Simulation summary

## CrMnCo₂ (space group I4/mmm)
r²SCAN results
modulus of the manganese nuclear quadrupole coupling e²Qq/h: 15.7 MHz
highest ν_NQR(Mn): 4.71 MHz
main component Vzz of the EFG tensor at Co: -1.18 ×10²¹ V/m²
electric field gradient asymmetry η at the cobalt nucleus: 0.47
modulus of the cobalt nuclear quadrupole coupling e²Qq/h: 12.0 MHz
highest ν_NQR(Co): 2.51 MHz